DFT results

Calculations on ThSi2-type YSi2 (space group I4_1/amd) with r2SCAN+rVV10 yield a G-modulus of 22 GPa and an E of 60 GPa.
Calculations on InNb3O9 (space group P2_1) with r²SCAN yield a volume per atom of 12 Å³/atom.
With r2SCAN+rVV10, we obtain for RbNa2Au3Bi2 (space group R-3m) a total magnetic moment per atom of 0.0 μB per atom.
Calculations on MgNiGa4 (space group Cmcm) with r²SCAN yield a G-modulus of 35 GPa and an E of 92 GPa.
With rev-vdW-DF2, we obtain for In2TeS (space group P3m1) a volume per atom of 37 Å³/atom.
Calculations on Cd3ZnS4 (space group Pmn2_1) with HSE yield a computed lowest direct bandgap of 2.40 eV and a computed fundamental gap including spin–orbit effects of 2.38 eV.
With r2SCAN+rVV10, we obtain for Sc4As3S (space group Cmmm) a mass density of 4.61 g/cm³, an energy above the convex hull of competing phases of 3 meV/atom, an atomization energy per atom of 5.41 eV atom⁻¹ and a D(EF) of 0.23 per eV per atom.
With r2SCAN+rVV10, we obtain for a (111)-oriented surface of BiSnSe2F (space group P4/nmm) a surface energy γ of 0.3 J m-2.
Calculations on Mg2TeSe (space group R3m) with r2SCAN+rVV10 yield a total magnetic moment per atom of 0.0 μB per atom.
With HSE06+D3, we obtain for AgZn2AlTe4 (space group I-42m) a ΔEf of -0.5 eV atom⁻¹.
Calculations on K3NaSe2 (space group P2_1/m) with r2SCAN+rVV10 yield a ΔEf of -1.3 eV atom⁻¹.
With r2SCAN+rVV10, we obtain for a (001)-oriented surface of Tl2ZrTe3 (space group P2_1/m) a valence band maximum below the vacuum level of 4.0 eV.